Formula, System, Theory, Result
gaseous GaHCl2, name: dichlorohydridogallium, ωB97M-V//ωB97X-D3(BJ), chlorine 3p content of the orbital vacated by vertical electron removal 88 %; hydrogen 1s content of the orbital vacated by vertical electron removal 9 %; root-mean-square radius of the orbital emptied on vertical ionisation 1.8 Å
gaseous GeEtCl3, name: trichloro(ethyl)germane, ωB97M-V//ωB97X-D3(BJ), chlorine 3p content of the orbital vacated by vertical electron removal 48 %; carbon 2p content of the orbital vacated by vertical electron removal 36 %; hydrogen 1s content of the orbital vacated by vertical electron removal 8 %; root-mean-square radius of the orbital emptied on vertical ionisation 2.3 Å